First-principles data

LaBiSc2O6 (space group R3), on the lattice of LaBiAl2O6; HSE06 (remark: without LO-TO splitting); top zone-centre optical mode: 909 cm-1
SbSCl (space group P3m1); r2SCAN+D3(BJ) (remark: without LO-TO splitting); top zone-centre optical mode: 293 cm-1